Calculated properties

Within r2SCAN with semicore states, an O atom (bonded to 2 In, 1 Ga and 1 Zn at 1.94 to 2.27 Å) in amorphous In-Ga-Zn oxide (In:Ga:Zn = 3:1:1) (defect-free, quenched sample 7) (remark: such values missed their lab check; a learned potential made the glass; the sign means little, as η is near 1) is found to have a quadrupole coupling C_Q of ¹⁷O of 1.99 MHz.